First-principles data

r2SCAN+rVV10 run on 2H-molybdenum ditelluride (P63/mmc, no. 194), Cd-for-Mo substitution (remark: this charge state isn't settled) finished: nearest-neighbour Cd–Te distance, charge state -2 = 2.84 angstrom, displacement of Cd from the lattice site in charge state -2 = 0.22 angstrom, nearest-neighbour Cd–Te distance, charge state -3 = 2.85 angstrom, displacement of Cd from the lattice site in charge state -3 = 0.17 angstrom